Simulation summary

| Compound | Symmetry | System | Theory | Remark | ²⁹Si isotropic hyperfine coupling constant [MHz] | Anisotropic HF interaction constant b for ²⁹Si (defined by A∥ = a + 2b) [MHz] |
|---|---|---|---|---|---|---|
| diamond cubic Si | Fd-3m | Al on Si's site next to N on Si's site, charge -1, spin 1/2, about Cs symmetry, nucleus: Si with 4 Si at 2.33 to 2.35 Å, 2.33 Å from the atom with the most spin | DD-PBE0 on HSE06 geometries | the isotropic part lacks core polarization | 9.22 | -1.12 |